formula & symmetry & system & method & remark & result \\
\hline
SiO$_2$ in a low-density amorphous state & - & one N2 molecule, at one cell's bottleneck, centred 2.66 Å from the nearest atom of the undisturbed glass, closest contact N to O 2.74 Å & transition-state theory on r2SCAN+rVV10 & not checked against measurements; the glass is a bond-switching model; what the saddle joins is unconfirmed; the barrier is only a lower bound for its path; one of the path's saddles is unconfirmed, so the barrier may be too low; uncertain by an order of magnitude or more; a real film may be far more permeable & log10(P in mol/m/s/Pa) for the given cell, dilute-gas regime, 25 °C -13.4; log10(P in mol/m/s/Pa) for the given cell, dilute-gas regime, 200 °C -13.6; log10(P in mol/m/s/Pa) for the given cell, dilute-gas regime, 400 °C -13.6; log10(P in mol/m/s/Pa) for the given cell, dilute-gas regime, 900 °C -13.5 \\
elementary step CH$_3$C(CH$_2$)CH$_2$* → TMM* + H* on Cu(111) (TMM = trimethylenemethane) & - & tmm: trimethylenemethane & harmonic transition-state theory on r2SCAN+rVV10//rev-vdW-DF2 & the same calculation in rev-vdW-DF2 missed its lab check on barriers & base-10 logarithm of the forward reaction rate constant in s⁻¹ at 200 °C 3.6; base-10 logarithm of the forward reaction rate constant in s⁻¹ at 300 °C 5.1; base-10 logarithm of the forward reaction rate constant in s⁻¹ at 400 °C 6.2; base-10 logarithm of the per-site reverse rate constant in s⁻¹ at 300 °C and unit coverages 6.7 \\
monoclinic ZnGaInO$_4$ & P2/m & complex of Sn on the In site and the In vacancy, Ga and Zn ordered in rows, charge -2, on the In site with 6 O at 2.15 to 2.21 Å and the In site with 6 O at 2.17 to 2.23 Å, atom: O with 1 Zn at 1.88 Å and 2 In at 2.06 Å, 2.4 Å from the defect & r2SCAN ΔSCF & such values missed their lab check & O 1s XPS chemical shift vs. the equivalent site in the defect-free crystal -1.56 eV; O 1s core-level binding energy shift relative to the average over O sites in the perfect crystal -1.80 eV; initial-state O 1s binding-energy shift with respect to the corresponding site in the pristine crystal -1.69 eV; final-state relaxation contribution to the O 1s BE shift from the perfect-lattice value at the same site 0.13 eV \\
polar orthorhombic HfO$_2$ (space group 29) with cation-site Mg at 3.12% and compensating O vacancies on 1.56% of the O sublattice & - & stress-free, one quasi-random Hf31MgO63 cell, uniform polarization reversal through the tetragonal structure & r2SCAN+rVV10 & not checked against measurements & polarization switching barrier 66.9 meV per formula unit; end-point energy difference of the switching path (final minus initial) at fixed dopant arrangement 9.5 meV per formula unit; P$_{sp}$ (half the switching charge along c) 50.1 μC cm⁻² \\
the reaction CH3I* → CH3* + I* on Co/Si-terminated CoSi(100) & - & - & harmonic transition-state theory on optB88-vdW//rev-vdW-DF2 & the same calculation in rev-vdW-DF2 missed its lab check on barriers & base-10 logarithm of the forward reaction rate constant in s⁻¹ at 200 °C 7.3; base-10 logarithm of the forward reaction rate constant in s⁻¹ at 300 °C 8.2; base-10 logarithm of the forward reaction rate constant in s⁻¹ at 400 °C 8.8; base-10 logarithm of the per-site reverse rate constant in s⁻¹ at 300 °C and unit coverages -0.1; base-10 logarithm of the reactive sticking coefficient at 300 °C 0.0 \\
amorphous indium gallium zinc oxide with an atomic ratio of In:Ga:Zn = 1:3:2 & - & In atom (bonded to 6 O; 2.68 Å from the defect) at interstitial H (charge +1; as a hydroxyl; nearest metals Zn at 2.5 Å, In at 2.7 Å, Zn at 2.8 Å, Ga at 3.0 Å and Zn at 3.0 Å) & r2SCAN & such values missed their lab check, which had only other elements; a learned potential made the glass & ¹¹⁵In quadrupolar coupling constant C_Q 304 MHz; asymmetry parameter η of the electric field gradient tensor 0.32 \\
aqueous dissociation ([Hg(H$_2$O)$_6$]^2+ = [Hg(OH)(H$_2$O)$_2$]^+ + 3 H$_2$O + H^+) & - & - & LC-ωPBE-D3(BJ)/SMD//B3LYP-D4 with no outer waters and a literature proton hydration energy & the same calculation in ωB97M-V/SMD missed its lab check; the method's mean absolute error on like measurements is 4.1 log units & −log₁₀ K$_a$ (T = 25 °C) -0.9 \\
monoclinic (P21/c) HfO2 with Sn on 6.25% of the cation sites & - & clamped to the polar phase's (001) plane at -2% biaxial strain, in its own lowest orientation, one quasi-random Hf30Sn2O64 cell & r2SCAN+rVV10 & - & calculated density 10.307 g/cm^3; effective IR-active phonon frequency 362 cm⁻¹ \\
α-Al$_2$O$_3$ & R$\bar{3}$c & Sb on the Al site, charge +2, no free-carrier scattering, 1e20 defects/cm³, averaged over directions & PBEsol (partly with r2SCAN force constants) + T-matrix and Boltzmann transport & the same calculation in r2SCAN missed its lab check on dopants that give free carriers; the defect's scattering is probably a little low & loss of lattice thermal conductivity (LTC) at room temperature 27 %; increase in thermal resistivity at room temperature 10 m K/kW \\
a single Mn adatom on bare AlN(10-10) & - & - & PBEsol & the same calculation in r2SCAN+rVV10 missed its lab check on metal adatoms & adatom adsorption energy E$_{ads}$ (gas-phase atom as zero, negative if bound) -2.392 eV \\
Al-terminated θ-CuAl2(110) with one adsorbed N atom per cell & - & cut with its top layer 1.35 Å above the next (Al) layer, termination variant 1, 163 Å² surface cell & r2SCAN & not checked against measurements & share of surface-reflected electrons that conserve k∥ 0.70; electron band-switching probability on reflection 0.29 \\
hcp Ru(0001) / 2 atomic planes of bcc Ta(110) / hcp Ru(0001) junction & - & listed from the bottom up, matched at 11:9:11 surface cells, strained by up to 0.1%, each crystal's close-packed rows turned from the last one's by 5° then 5° & r2SCAN & this method missed its lab check; an idealized interface & work of adhesion between the tantalum and the upper ruthenium 5.47 J/m² \\
CH3CCH adsorbed on Rh(111) & - & - & detailed balance with unit sticking on optB88-vdW//rev-vdW-DF2 & the same calculation in rev-vdW-DF2 missed its lab check on binding energies & log10 of the rate constant for desorption in s⁻¹ at 200 °C -11.0; log10 of the rate constant for desorption in s⁻¹ at 300 °C -6.1; log10 of the rate constant for desorption in s⁻¹ at 400 °C -2.7 \\
the gas-phase dissociative electron attachment e⁻ + BiO → Bi + O⁻ & - & - & ωB97M-V//ωB97X-D3(BJ) & not checked against measurements & 0 K thermochemical threshold energy 2.05 eV \\
Al atom occupying an Ni site in amorphous Zr$_{61}$Ni$_{39}$ & - & mean over sites & r2SCAN & not checked against measurements; a learned potential made the glass; only 2 sites gave a value & substitution energy with bulk Al and bulk Ni as reference states -0.13 eV \\
D019 Ir$_3$Mo & - & - & r2SCAN+SOC + Boltzmann transport & the same calculation in r2SCAN missed its lab check & ρ$_{ph}$ along the a axis at 373 K 22.9 micro-ohm cm; phonon-limited electrical resistivity along c at 373 K 21.3 micro-ohm cm; phonon-limited electrical resistivity at 373 K, averaged over directions 22.3 micro-ohm cm \\